Computed values

Within transition-state theory on r²SCAN+rVV10, MoO2Cl2 adsorbed on a full inhibitor layer of bis(dimethylamino)dimethylsilane (bound by SiMe2(NMe2)2 + H* → SiC4H12N* + C2H7N; 3.1 per nm²) on amorphous Ta2O5 with 4.7×10¹⁴ OH/cm² (lateral cell area 1.27 nm², under 10 Pa of gas) (remark: not checked against measurements; one patch of a glass that a learned potential made; the slab has a lower form; with estimated vibrations) is found to have a log10 θ_mol,eq (fractional, non-reactive) at 400 °C of -7.2.
Within transition-state theory on optB88-vdW//r²SCAN+rVV10, H2 adsorbed on wurtzite CoO(0001) with 5.7 bridging OH per nm² (a model of cobalt's native oxide), carrying the product of MoCl5 → MoCl4* + Cl* (lateral cell area 1.40 nm², under 10 Pa of gas) (remark: not checked against measurements; the precursor's own reaction is doubtful; this method nearly closes the oxide's gap) is found to have a log10 θ_mol,eq (fractional, non-reactive) at 250 °C of -10.3.
Within transition-state theory on rev-vdW-DF2//r²SCAN+rVV10, H2O adsorbed on a full inhibitor layer of methanesulfonic acid (bound by MeSO3H + NH2* → CH3SO3* + NH3; 3.4 per nm²) on non-crystalline Si3N4 with 4.3 surface NH2 and 4.3 surface NH per square nanometer (lateral cell area 1.16 nm², under 10 Pa of gas) (remark: r2SCAN+rVV10 missed its lab check on layers' densities and losses; one patch of a glass that a learned potential made; the slab has a lower form) is found to have a log10 θ_mol,eq (fractional, non-reactive) at 250 °C of -6.6.
Within transition-state theory on r²SCAN+rVV10, WCl5 adsorbed on a full inhibitor layer of acetylacetone (enol) (bound by Hacac + OH* → C5H7O2* + H2O; 3.6 per nm²) on amorphous Al2O3 with 7.2×10¹⁴ OH/cm² (lateral cell area 1.11 nm², under 10 Pa of gas) (remark: not checked against measurements; one patch of a glass that a learned potential made; the slab has a lower form; with estimated vibrations) is found to have a log10 θ_mol,eq (fractional, non-reactive) at 400 °C of -8.7.